Computed values

With PBEsol, we obtain for an ultrathin sheet of ordered PtSe<sub>1.5</sub>S<sub>0.5</sub> an E<sub>f</sub> of -0.4 eV atom⁻¹.
Calculations on η-AuSn<sub>4</sub> (Ccce, orthorhombic) with revPBE (remark: doubtful) yield an electronic density of states near the Fermi level (within about 0.2 eV) of 0.475 states/eV per atom.
Calculations on tetragonal ordered SnZr<sub>0.5</sub>Ti<sub>0.5</sub>O<sub>2</sub>S (I4mm, tetragonal) with r2SCAN (remark: doubtful) yield an electron band mass of 1.20 m0.
Calculations on cubic ordered Mg<sub>0.75</sub>Zn<sub>0.25</sub>O (Pm-3m, cubic) (under +0.75% shear between [001] and [110]) with SevenNet-0 (machine-learned potential) yield an E(ε) − E(0) of 0.164 meV/atom and a stress in shear of 0.717 GPa.